First-principles data

Formula & System & Functional & Remark & Result \\
\hline
indium zinc oxide (amorphous, 1 In per 5 Zn) & H on metal at interstitial H (charge -1) & r2SCAN & such values missed their lab check, which had only other elements; a learned potential made the glass; some sites aren't minima in HSE06; some sites include a lasting rearrangement of the glass; most sites probably have a lower form & size of the quadrupole coupling C_Q of ²H (mean over the 6 sites where it's bonded to 3 Zn) 0.055 MHz \\
amorphous Ga-Zn oxide (Ga:Zn = 1:2) & H on metal at an O vacancy holding two H (charge 0) & LAK on r²SCAN geometries & such values missed their lab check, which had only other elements; a learned potential made the glass; some sites include a lasting rearrangement of the glass & size of the quadrupole coupling C_Q of ²H (mean over 14 sites) 0.068 MHz; size of the quadrupole coupling C_Q of ²H (lowest of 14 sites) 0.043 MHz; size of the quadrupole coupling C_Q of ²H (highest of 14 sites) 0.103 MHz; scatter (1σ) of the size of the quadrupole coupling C_Q of ²H (over 14 sites) 0.018 MHz; size of the quadrupole coupling C_Q of ²H (mean over the 6 sites where it's bonded to 1 Ga and 1 Zn) 0.080 MHz; size of the quadrupole coupling C_Q of ²H (mean over the 5 sites where it's bonded to 2 Zn) 0.053 MHz \\
amorphous Ga-Zn oxide (Ga:Zn = 2:1) & H on metal at an O vacancy holding two H (charge 0) & HSE06 on r²SCAN geometries & such values missed their lab check, which had only other elements; a learned potential made the glass & size of the quadrupole coupling C_Q of ²H (mean over the 7 sites where it's bonded to 1 Ga and 1 Zn) 0.074 MHz \\
amorphous In-Ga-Zn oxide (In:Ga:Zn = 3:1:1) & hydroxyl's H at an O vacancy holding two H (charge +2) & LAK on r²SCAN geometries & such values missed their lab check, which had only other elements; a learned potential made the glass; some sites include a lasting rearrangement of the glass & size of the quadrupole coupling C_Q of ²H (mean over 8 sites) 0.242 MHz; size of the quadrupole coupling C_Q of ²H (lowest of 8 sites) 0.202 MHz; size of the quadrupole coupling C_Q of ²H (highest of 8 sites) 0.286 MHz; scatter (1σ) of the size of the quadrupole coupling C_Q of ²H (over 8 sites) 0.033 MHz \\
a-InGaZnO (In:Ga:Zn = 2:1:3) & H on metal at interstitial H (charge -1) & r2SCAN & such values missed their lab check, which had only other elements; a learned potential made the glass; some sites aren't minima in HSE06; some sites include a lasting rearrangement of the glass; most sites probably have a lower form & size of the quadrupole coupling C_Q of ²H (mean over the 3 sites where it's bonded to 1 In and 1 Ga) 0.066 MHz; size of the quadrupole coupling C_Q of ²H (mean over the 5 sites where it's bonded to 1 In and 1 Zn) 0.067 MHz; size of the quadrupole coupling C_Q of ²H (mean over the 7 sites where it's bonded to 2 Zn) 0.061 MHz; size of the quadrupole coupling C_Q of ²H (mean over the 3 sites where it's bonded to 3 Zn) 0.061 MHz \\